{"formula": "Fe3Ce4B6", "sg": "#166", "xc": "r2SCAN+DMFT at 600 K with a fixed double counting and no 4f levels on trivalent Ce", "optical absorption coefficient α at λ = 5000 nm (DMFT) [per μm]": 19.6, "paramagnetic gap from the DMFT optics calculation [eV]": 0.0, "ratio of DMFT to DFT optical spectral weight up to 0.5 eV [%]": 85, "R(5000 nm) from DMFT [%]": 78, "solar absorptance αs of a planar surface (DMFT) [%]": 44.3}
{"formula": "Ti4AlC3", "sg": "P63/mmc", "xc": "r2SCAN+DMFT at 600 K", "optical absorption coefficient α at λ = 5000 nm (DMFT) [per μm]": 27.2, "paramagnetic gap from the DMFT optics calculation [eV]": 0.0, "ratio of DMFT to DFT optical spectral weight up to 0.5 eV [%]": 97, "R(5000 nm) from DMFT [%]": 84, "solar absorptance αs of a planar surface (DMFT) [%]": 48.4}